At the a collision-limit estimate on r2SCAN-D4//PBE0-D3(BJ) level, the gas-phase reaction Hf(SMe)4 → Hf(SMe)3 + SMe (remark: not checked against measurements) shows an upper-bound log10 k(p→∞) at 200 °C, with k in s⁻¹ of -22.2, an upper-bound log10 k(p→∞) at 300 °C, with k in s⁻¹ of -15.0 and an upper-bound log10 k(p→∞) at 400 °C, with k in s⁻¹ of -9.9.

According to DFT (r2SCAN), an O atom (bonded to 2 In and 2 Ga; 3.97 Å from the defect) at an O vacancy (charge +2; the missing O was bonded to 2 In and 1 Ga; nearest metals In at 2.5 Å, In at 2.6 Å, Ga at 2.6 Å, Ga at 3.2 Å and Zn at 3.2 Å) in melt-quenched amorphous InGaZnO₄ (quench rate 3 K/ps) (remark: such values missed their lab check; a learned potential made the glass) has a ¹⁷O quadrupolar coupling constant C_Q of -1.95 MHz and an electric field gradient asymmetry parameter of 0.79.

According to HSE06 ΔSCF on r2SCAN+rVV10 geometries, a Ru atom (in a molecule with no bond to the surface; bonded to 10 C) of intact adsorbed (2,4-dimethylpentadienyl)(ethylcyclopentadienyl)ruthenium on α-cristobalite SiO₂(101) surface with 4.9 single silanol groups per nm² (coverage = 0.61/nm2) (remark: its lab check passed, but had no case like this; its calibration, in a metal, may not carry over; less sure for a transition metal in a compound) has a Ru 3d5/2 binding energy (referenced to the vacuum level of the adsorbate-free surface, calibrated to one measured line) of 286.00 eV.

At the HSE06 on r2SCAN geometries level, a Ga atom (neighbours O at 1.84, 1.93, 1.94, 1.98 and 2.11 Å; nearest metal Zn at 2.91 Å; 4.17 Å from the defect) at interstitial H (charge 0; as H on metal; nearest metals Zn at 1.7 Å, Zn at 1.8 Å, Zn at 3.0 Å, Zn at 3.1 Å and Zn at 3.3 Å) in amorphous Ga-Zn oxide (Ga:Zn = 1:5) (remark: a learned potential made the glass; this form is never the stable one in HSE06) shows a local s spin magnetization inside the PAW sphere of -0.001 electrons, an α minus β p-electron population in the atom's PAW sphere of 0.000 electrons and a d-projected spin population within the atomic PAW sphere of 0.001 electrons.